r²SCAN+rVV10 predicts that a sheet of Pb3BiSb5Te12 has a conduction band minimum below the vacuum level of 4.3 eV.

DFT (r2SCAN) predicts that a sheet of TiSeTe (remark: doubtful) has a conduction band minimum below the vacuum level of 5.2 eV.

DFT (PBE) gives a sheet of ZrSSe a conduction band minimum below the vacuum level of 5.2 eV.

BLYP predicts that a sheet of PbBr2 (lead bromide) has a conduction band minimum below the vacuum level of 3.9 eV.

hybrid DFT (HSE06) predicts that a sheet of Ge2SSe has a conduction band minimum below the vacuum level of 3.1 eV.

HSE06@PBE gives a sheet of InS (indium sulfide) a conduction band minimum below the vacuum level of 4.2 eV.

r²SCAN+rVV10 predicts that a sheet of Ge2S3Se (remark: doubtful) has a conduction band minimum below the vacuum level of 5.7 eV.

DFT (PBEsol) predicts that a sheet of CdNiCl4 (cadmium nickel chloride) has a conduction band minimum below the vacuum level of 5.6 eV.

HSE06@PBE gives a sheet of BiSbS3 (+1.6% biaxial strain in its plane) (remark: doubtful) a conduction band minimum below the vacuum level of 5.4 eV.

HSE03 gives a sheet of CdO (cadmium oxide) a conduction band minimum below the vacuum level of 3.9 eV.

DFT (PBE) predicts that a sheet of WTe2 (tungsten telluride) (+1% biaxial strain in its plane) has a conduction band minimum below the vacuum level of 3.3 eV.

HSE06@PBE gives a sheet of GaSe a conduction band minimum below the vacuum level of 3.4 eV.

DFT (PBE) gives a sheet of ZnBi2Te4 (zinc bismuth telluride) a conduction band minimum below the vacuum level of 4.5 eV.

DFT (LDA) gives a sheet of TaReS4 a conduction band minimum below the vacuum level of 4.5 eV.

PBE+SOC gives a sheet of CdZnF4 (+2.4% uniaxial strain along a shortest lattice vector) a conduction band minimum below the vacuum level of 4.7 eV.

DFT (PBEsol) gives a sheet of Bi2S3 (bismuth sulfide) (-2% biaxial strain in its plane) a conduction band minimum below the vacuum level of 4.3 eV.

DFT (PBE) gives a sheet of W2S3Se (+3% uniaxial strain along a shortest lattice vector, other dimensions held) (remark: doubtful) a conduction band minimum below the vacuum level of 3.6 eV.

WC gives a sheet of MnPO3 (remark: not the ground state) a conduction band minimum below the vacuum level of 5.4 eV.

hybrid DFT (HSE06) gives a sheet of BiSbSe3 (remark: doubtful) a conduction band minimum below the vacuum level of 5.0 eV.

DFT (PBEsol) gives a sheet of InI (indium iodide) (-0.8% biaxial strain in its plane) a conduction band minimum below the vacuum level of 2.8 eV.

SCAN predicts that a sheet of GeTaVS6 (+1.5% uniaxial strain in its plane, at right angles to a shortest lattice vector) has a conduction band minimum below the vacuum level of 5.4 eV.

RPBE gives a sheet of CaCdCl4 (calcium cadmium chloride) (+1.5% uniaxial strain in its plane, at right angles to a shortest lattice vector) a conduction band minimum below the vacuum level of 4.1 eV.

DFT (PBE) gives a sheet of In2SeS (remark: doubtful) a conduction band minimum below the vacuum level of 4.7 eV.

DFT (PBEsol) predicts that a sheet of AgBiPCl (+1% biaxial strain in its plane) (remark: doubtful) has a conduction band minimum below the vacuum level of 3.9 eV.

DFT (PBEsol) gives a sheet of SnGeSe2 (remark: doubtful) a conduction band minimum below the vacuum level of 3.4 eV.

DFT (r2SCAN) predicts that a sheet of Mo2SeTe3 (+1% uniaxial strain along a shortest lattice vector, other dimensions held) (remark: doubtful) has a conduction band minimum below the vacuum level of 4.1 eV.

HSEsol predicts that a sheet of CoCl2 (cobalt chloride) (+0.5% uniaxial strain in its plane, at right angles to a shortest lattice vector) has a conduction band minimum below the vacuum level of 4.2 eV.

DFT (PBE) gives a sheet of WMoTe4 (tungsten molybdenum telluride) a conduction band minimum below the vacuum level of 3.7 eV.

r²SCAN+rVV10 gives a sheet of WMoSeTe3 (remark: doubtful) a conduction band minimum below the vacuum level of 3.7 eV.

DFT (PBE) predicts that a sheet of SnZrTiS6 has a conduction band minimum below the vacuum level of 5.9 eV.

SCAN gives a sheet of BiSbSeTe2 (+1% biaxial strain in its plane) a conduction band minimum below the vacuum level of 4.7 eV.

DFT (PBE) gives a sheet of ZrS2 (-1.5% biaxial strain in its plane) a conduction band minimum below the vacuum level of 5.9 eV.